Computed values

Formula, Space group, Case, Method, Elastic constant C13 [GPa], Elastic constant C33 [GPa], Elastic constant C44 [GPa], Poisson's ratio (Hill average), Longitudinal speed of sound in a polycrystal [km/s], Transverse speed of sound in a polycrystal [km/s]
ordered CdSe0.5Te0.5, P4/mmm, at 1.5 GPa, LDA, 41.55, 141.5, 22.91, 0.315, 3.955, 2.056